When Tl2GaF8 in C2/m is calculated with r2SCAN, the bare Drude plasma energy is 2.27 eV, the lowest unscreened intraband plasma energy over electric-field directions is 1.54 eV, the lowest plasmon energy is 1.91 eV, the interband absorption onset energy is 4.52 eV, the extent of the optically clear region above the plasmon energy is 2.60 eV and the fraction of incident sunlight absorbed by an opaque specimen is 68 %. We ran r2SCAN on CuSi64 in R-3m (remark: metallic, and in good metals electrons carry most of the heat) and found that its K/μ is 1.67, its longitudinal acoustic velocity is 8.56 km/s, its transverse sound velocity is 4.95 km/s, its average sound velocity is 5.49 km/s, its Θ_D is 603 K and its κ_L,min is 1.4 W/m-K. When Mg₂Ni₂Sn in C2/c is calculated with r2SCAN, the reflectance at 450 nm is 53 %, the reflectance at 550 nm is 56 %, the reflectance at 633 nm is 59 % and the reflectance at 650 nm is 59 %. When Cu₂SSe₃SiZn in Cm is calculated with r2SCAN, the G is 33.0 GPa, the Young's modulus (Y) is 86.4 GPa, the Poisson coefficient is 0.31, the theoretical density is 5.02 g/cm^3, the B is 75.6 GPa and the A^U is 0.74. We ran r2SCAN+U on H₂MnO₈S₂ in P2₁/c and found that its hydrostatic pressure coefficient of the energy gap is -63.4 meV/GPa, its theoretical band-gap deformation potential dE_g/d ln V is 1.67 eV, its theoretical dE_g^dir/d ln V is 0.49 eV, its d(log moment)/d(log volume) is 0.01 and its B is 26.4 GPa. When PS₄Y₅ in I4/m is calculated with r2SCAN (remark: metallic, and in good metals electrons carry most of the heat), the K/μ is 1.78, the longitudinal acoustic velocity is 6.02 km/s, the transverse sound velocity is 3.41 km/s, the average sound velocity is 3.79 km/s, the Θ_D is 406 K and the κ_L,min is 0.92 W/m-K. We ran r2SCAN on Ce₂HfN₅V in Cmc2₁ and found that its net magnetic moment μ is 0.20 Bohr magnetons per atom. We ran r2SCAN+rVV10 on Br₅Fr₄Tl in I4 and found that its c-axis hole mass m_h,c is 1.1 m₀. We ran r2SCAN on GaHfNi₁₄ in P4/mmm and found that its average Bader volume of Hf is 11.6 Å3, its average Bader volume of Ni is 11.2 Å3 and its average Bader volume of Ga is 11.3 Å3. When Ag₂C₂CdO₆ in R-3 is calculated with r2SCAN shifted to the HSE06 gap, the direct optical absorption onset E_onset at 1 μm⁻¹ is 4.30 eV, the theoretical absorption edge offset above E_g is 1.24 eV, the direct optical absorption onset E_onset at 10 μm⁻¹ is 5.76 eV, the coefficient of direct absorption for 589 nm light is 0.00 per μm and the photovoltaic efficiency limit of a 0.5 μm film from direct optical transitions is 0.2 %. We ran r2SCAN shifted to the HSE06 gap on Cu2O(SO4) in Pnnm and found that its zero-frequency electronic refractive index is 1.88, its clamped-ion dielectric permittivity ε(∞) is 3.53, its n at 589 nm is 1.98, its birefringence in the long-wavelength limit is 0.297, its optical birefringence at 589 nm is 0.412 and its Abbe number is 8.5. In experiments on Cu2O(SO4) (dolerophanite), the refractive index is 1.82 (at 589 nm, single value listed). We ran r2SCAN on Rh5IrZn4 in P4/mmm and found that its absorptive part of the interband relative permittivity at 3 eV is 14 and its absorptive part of the interband relative permittivity at 5 eV is 5.4.